Crystal; Symmetry; System; Method; Remark; Result
TiSnO4; Cm; -; r2SCAN; -; "upper limit of the phonon spectrum 811 cm^-1; ωLO,max at Γ 811 cm^-1; mean phonon frequency 386 cm^-1; Debye characteristic temperature from the first moment of the phonon spectrum 741 K; largest frequency gap in the phonon band structure 0 cm^-1; zero-point vibrational energy (ZPVE) 71.8 meV atom⁻¹"
tetragonal bismuth copper oxytelluride (BiCuOTe); P4/nmm; -; r2SCAN; -; "average phonon frequency of the Bi atoms 79 cm^-1; average phonon frequency of the Cu atoms 98 cm^-1; average phonon frequency of the O atoms 314 cm^-1; average phonon frequency of the Te atoms 102 cm^-1"
monoclinic YSc5N6; C2/m; -; r2SCAN; -; "Fröhlich electron-phonon coupling parameter for holes 0.749; binding energy E_pol of a hole polaron 58 meV; effective mass of the hole polaron 0.54 m_e; ⟨ħω_LO⟩ 76 meV"
hexagonal Zr5Sb3As; P63/mcm; -; r2SCAN; -; "electron–phonon mass-enhancement parameter λ 0.75; proportion of the total e-ph coupling strength λ carried by the three lowest-lying branches 13 %; superconducting transition temperature 5.1 K; anisotropic superconducting transition temperature 5.8 K; superconducting transition temperature from the McMillan formula 5.4 K; Allen–Dynes Tc 5.6 K"
orthorhombic PtSiSb; Pbca; -; r2SCAN with spin–orbit coupling; The undoped crystal's own electrons and holes change the coefficient by 10 μV/K or more up to 10¹⁸ per cm³ at 300 K, up to 10¹⁹ at 600 K and up to 10²⁰ at 900 K, and the second set's often at heavier doping and lower temperature too. Those values hang on the gap, and on giving electrons and holes the same relaxation time. HSE06 gives these bands a gap of 0.40 eV; "electrical conductivity per relaxation time σ/τ of the undoped material at 300 K 0.046 ×10¹⁸ per Ω m s; electrical conductivity per relaxation time σ/τ of the undoped material at 600 K 1.1 ×10¹⁸ per Ω m s; electrical conductivity per relaxation time σ/τ of the undoped material at 900 K 3.9 ×10¹⁸ per Ω m s"
triclinic C7H6BFO3; P-1; -; r2SCAN+rVV10; without LO-TO splitting; maximum zone-center phonon frequency (no LO-TO splitting) 3394 cm^-1
CdSnSbP; I212121; holes; HSE06 with spin–orbit coupling; -; "absolute Seebeck coefficient S(T = 900 K) at doping level N = 1e+18 cm⁻³ -65 μV K⁻¹; absolute Seebeck coefficient S(T = 900 K) at doping level N = 1e+19 cm⁻³ 305 μV K⁻¹; absolute Seebeck coefficient S(T = 900 K) at doping level N = 1e+20 cm⁻³ 214 μV K⁻¹; absolute Seebeck coefficient S(T = 900 K) at doping level N = 1e+21 cm⁻³ 98 μV K⁻¹"
rhombohedral AuGaO2; R-3m; -; r2SCAN; -; highest polar longitudinal optical phonon frequency 693 cm^-1
Tl2Cu2NpS4; C2/m; -; r2SCAN; -; "phonon free energy Fph(50 K) 25 meV atom⁻¹; phonon free energy Fph(100 K) 18 meV atom⁻¹; phonon free energy Fph(200 K) -9 meV atom⁻¹; phonon free energy Fph(298 K) -46 meV atom⁻¹; phonon free energy Fph(600 K) -205 meV atom⁻¹; phonon free energy Fph(1000 K) -475 meV atom⁻¹"
Mg6CdZnO8; P4/mmm; holes; HSE06 with spin–orbit coupling; -; "absolute Seebeck coefficient S(T = 300 K) at doping level N = 1e+18 cm⁻³ 511 μV K⁻¹; absolute Seebeck coefficient S(T = 300 K) at doping level N = 1e+19 cm⁻³ 313 μV K⁻¹; absolute Seebeck coefficient S(T = 300 K) at doping level N = 1e+20 cm⁻³ 119 μV K⁻¹; absolute Seebeck coefficient S(T = 300 K) at doping level N = 1e+21 cm⁻³ 13 μV K⁻¹"
tetragonal CuGaSnSe4; I-4; -; r2SCAN with spin–orbit coupling; The undoped crystal's own electrons and holes change the coefficient by 10 μV/K or more up to 10¹⁹ per cm³ at 900 K, and the second set's often at heavier doping and lower temperature too. Those values hang on the gap, and on giving electrons and holes the same relaxation time. r2SCAN usually makes a gap too narrow. HSE06 gives these bands a gap of 1.31 eV; "thermopower S (undoped, T = 600 K) -411 μV K⁻¹; thermopower S (undoped, T = 900 K) -262 μV K⁻¹"
alpha-Al2O3; R-3c; -; r2SCAN; -; "percent change in lattice parameter a per 1% change in volume 0.32; Δc/c (%) per 1% ΔV/V 0.35"